Simulation summary

formula, space group, system, theory, result
TiHf2NbO8, No. 1, "V_O (q = 0) (site 4 of 4), calculated in a cell of 36 atoms", DFT (PBEsol), density of states within about 0.4 eV of the Fermi level 0.474 states/eV per atom; spin polarisation near the Fermi level 30.67 %; net spin moment of the cell 1.856 μB; largest spin moment on one atom 0.328 μB
Li3SrNb4O12, No. 204, -, DFT (PBEsol), density of states within about 0.4 eV of the Fermi level 0.144 states/eV per atom